Compound  Symmetry  Case  Functional  Mean κ_lat at T = 300 K obtained by solving the phonon Boltzmann equation with r2SCAN force constants [W m⁻¹ K⁻¹]  Minimum principal component of κph(300 K) from the BTE at the r²SCAN level [W m⁻¹ K⁻¹]  Ratio of largest to smallest principal lattice thermal conductivity at 300 K from the phonon Boltzmann equation at the r²SCAN level  Mean relative phonon linewidth at 300 K (BTE, r2SCAN) [%]  Ratio of coherence conductivity κc to total lattice thermal conductivity κL at 300 K (BTE with the r2SCAN functional) [%]
MgNb₆O₁₆  P1̄  temperature: 300  Boltzmann equation in r2SCAN  3.06  2.14  1.85  4.50  28.76